Ag₃In₂Sn₂ [I4mm, no. 107], +1% (001) biaxial strain by DFT-LDA -> density of states N(E) averaged over approximately E_F ± 0.2 eV 0.321 states/eV per atom
Ca₂CuGe₂ [C2/m, no. 12], +1% strain along [100], no Poisson relaxation by r2SCAN meta-GGA -> density of states N(E) averaged over approximately E_F ± 0.2 eV 0.303 states/eV per atom, strain energy 0.550 meV per atom, uniaxial tensile stress (negative in compression) 1.062 GPa